DFT results

Compound, Space group, System, Functional, Result
MnFe2Si3, "Cmmm, orthorhombic", fixed MnFe2Ge3 cell, MS1, DOS within ~0.2 eV of EF 0.443 states/eV per atom; near-EF spin polarization -27.06 %; largest local magnetic moment (spin contribution) 2.367 μ_B
TaAu5, P-62m, -, DFT-r2SCAN, basal-plane resistivity due to electron-phonon scattering at room temperature 14.50 micro-ohm cm; phonon resistivity ρph parallel to c at room temperature 19.15 micro-ohm cm; electron-phonon mass enhancement parameter λ 0.254; electronic MFP λe (T = 300 K) 11.86 nm